First-principles data

| Crystal | Symmetry | Theory | Formation enthalpy [eV per atom] |
|---|---|---|---|
| FeAu$_2$In$_2$ | P-3m1 | PET-OMat-S (machine-learned potential) | 0.04 |
| C$_8$H$_6$N$_2$O$_2$Te$_4$ | P-1 | r2SCAN+D3(BJ) | 0.00 |
| LaLuO3 | R-3c | r²SCAN | -3.79 |
| Ruddlesden-Popper Ba$_2$ZrO$_4$ | - | vdW-DF | -3.53 |